{"compound": "CdMgAsI", "space_group": "R3m", "method": "PBEsol", "ΔH_f [eV per atom]": -0.5}
{"compound": "MnSO4", "space_group": "Cmcm", "method": "PBE", "ΔH_f [eV per atom]": -1.4, "observed": "formation enthalpy = -1065.3 kJ/mol (298 K)"}
{"compound": "MoSe2Te2W", "space_group": "P3m1, no. 156", "system": "superlattice, 1/1 stacking", "method": "rev-vdW-DF2", "ΔH_f [eV per atom]": -0.3}
{"compound": "Co6FeMn", "space_group": "Pmm2, no. 25", "system": "superlattice, 1/1 stacking", "method": "PET-OMat-S (machine-learned potential)", "ΔH_f [eV per atom]": 0.0}
{"compound": "AlGaN2", "space_group": "P3m1", "system": "1 + 1 superlattice", "method": "PBEsol", "maximum phonon frequency at Γ (simulation cell) [cm⁻¹]": 699.6}
{"compound": "MoS2", "system": "two-dimensional (2D) nanosheet", "method": "rev-vdW-DF2", "remark": "doubtful: it includes the strain energy of another functional's geometry", "ΔH_f [eV per atom]": -1.0}
{"compound": "AgF6Mg2Rb", "space_group": "P4/mmm, no. 123", "system": "superlattice, 1/1 stacking", "method": "PBEsol", "remark": "doubtful: it includes the strain energy of another functional's geometry", "ΔH_f [eV per atom]": -3.0}
{"compound": "AsMn2P", "space_group": "P2_1/c, no. 14", "system": "superlattice, 2/2 stacking", "method": "WC", "remark": "doubtful: it includes the strain energy of another functional's geometry", "ΔH_f [eV per atom]": -0.5}
{"compound": "Al2Na6Zn", "space_group": "C2/m, no. 12", "method": "PBE", "volume [Å³ per atom]": 28}
{"compound": "MnFe2Co", "space_group": "Pmmm", "method": "LDA", "ΔH_f [eV per atom]": 0.0}
{"compound": "CuIr", "space_group": "P4/mmm, no. 123", "system": "superlattice, 3/3 stacking", "method": "PET-OMAD-S (machine-learned potential)", "ΔH_f [eV per atom]": 0.0}
{"compound": "Co2MoRu4W", "space_group": "P-6m2, no. 187", "system": "superlattice, 1/1 stacking", "method": "PBE", "total magnetic moment per atom [μB/atom]": 0.4}
{"compound": "BiSbSe3", "system": "two-dimensional (2D) nanosheet, bilayer, 180° twist, Se above subsurface Se", "method": "rev-vdW-DF2", "remark": "doubtful", "E_vac − E_CBM [eV]": 5.2}
{"compound": "MoSeTe", "space_group": "P-6m2, no. 187", "method": "optB88-vdW", "hole eff. mass (directional harmonic avg.) [mₑ]": 0.849}
{"compound": "P2SSeTh2", "space_group": "P4mm, no. 99", "system": "superlattice, 1/1 stacking", "method": "vdW-DF-cx", "remark": "doubtful: the cells may differ in a second way, such as a distortion that only some of them made, so their differences needn't come from the stated change", "DOS within ~0.4 eV of E_F [states/eV per atom]": 0.318}
{"compound": "CaAl2Si2-type As2BaCd2", "method": "r2SCAN", "ΔH_f [eV per atom]": -0.8}